Calculated properties

Formula & Symmetry & Case & Functional & Remark & Result \\
\hline
barium cadmium diphosphate (BaCdP$_2$O$_7$) & P$\bar{1}$ & fluorine replacing oxygen (FO) (site 2 of 7), 1/28 substitution & DFT (r2SCAN) & - & net spin magnetic moment per cell 1 μ_B; largest local spin magnetic moment μ$_{spin}$ 0.127 μ_B \\
scheelite strontium tungsten oxide & I4$_1$/a & tellurium replacing tungsten (TeW), 1/10 substitution & hybrid DFT (HSE06) & - & lattice constant a 5.450 Å; unit cell dimension c 11.99 Å; ⟨d⟩ from the doped site to its 4 NNs 1.814 Å; lattice volume change on a per-atom basis 0.056 % \\
Ni$_3$Ru$_5$ & P$\bar{6}$m2 & - & DFT (PBEsol) & - & bulk modulus 293 GPa \\
ordered Zr$_{0.5}$Ti$_{0.5}$Te$_2$ & P2/m & sodium replacing titanium (NaTi), 1/4 substitution & HSE06+D3(BJ) & - & electronic DOS in a window of about ±0.4 eV centered on the Fermi energy 0.275 states/eV per atom \\
InBi$_3$Te$_6$ & Cm & zirconium replacing bismuth (ZrBi) (site 3 of 3), 1/9 substitution & MACE-MPA-0+D3(BJ) (machine-learned potential) & doubtful & substitutional energy -1.1 eV \\
Sr$_2$HFCl$_2$ & P$\bar{4}$m2 & iodine replacing chlorine (ICl), 1/16 substitution & r²SCAN+SOC & - & substitutional energy 1.7 eV \\
Cu2AsCl & P3m1 & (11-20) surface, 5.0 Å film & DFT (PBEsol) & - & ionization potential 4.9 eV \\
MnW$_2$B$_2$ & P4/mbm & iron replacing manganese (FeMn), 1/6 substitution & r²SCAN+rVV10 & not the ground state & electronic DOS in a window of about ±0.4 eV centered on the Fermi energy 0.345 states/eV per atom; spin polarization near the Fermi level -9.19 %; net spin magnetic moment per cell 14.46 μ_B; largest local spin magnetic moment μ$_{spin}$ 2.483 μ_B \\
CuAg$_7$ & P$\bar{1}$ & - & DFT (LDA) & doubtful: the k-mesh, or the interpolation on it, may be too coarse & electronic DOS in a window of about ±0.4 eV centered on the Fermi energy 0.249 states/eV per atom \\
ordered Si$_{0.5}$Ge$_{0.25}$Sn$_{0.25}$ & P1 & magnesium replacing tin (MgSn) (next to 4 Si), 1/8 substitution & hybrid DFT (HSE06) & doubtful: it includes the strain energy of another functional's geometry & substitutional energy 1.1 eV \\
Au7Al3 & P63mc & Cd substituting for Al, 1 in 12 & DFT (LDA) & - & electronic DOS in a window of about ±0.4 eV centered on the Fermi energy 0.281 states/eV per atom \\
Na4AgI5 & R-3m & (11-20) surface, 4.5 Å film & HSE12 & - & calculated minimum direct band gap 4.202 eV \\
disilicon dinitride oxide (Si$_2$N$_2$O) & Cmc2$_1$ & tin replacing silicon (SnSi), 1/16 substitution & optB88-vdW & - & calculated max. energy gap near E$_F$ 4.321 eV; calculated electronic gap between occupied and empty levels 4.321 eV \\
Al$_6$Ag$_4$Ca & P$\bar{6}$m2 & copper replacing silver (CuAg) (9-fold site), 1/12 substitution & PET-OMAD-S (machine-learned potential) & - & substitutional energy -0.5 eV \\
Mg5AgIn4 & P4/mmm & (110) surface, 6.9 Å film & DFT (r2SCAN) & - & work function φ 4.0 eV \\
Nb$_7$Ti (1 0 0) surface & I4/mmm & thickness t = 4.6 Å & hybrid DFT (HSE06) & doubtful: it includes the strain energy of another functional's geometry & surface energy γ 2.2 J m-2 \\